First-principles data

TeAsBr (P63mc) by MACE-MPA-0+D3(BJ) (machine-learned potential) → shear modulus (Hill average) 10.69 GPa, Young's modulus (Hill average) 27.02 GPa, elastic constant C11 57.48 GPa, elastic constant C12 24.38 GPa, elastic constant C13 9.17 GPa, elastic constant C33 15.09 GPa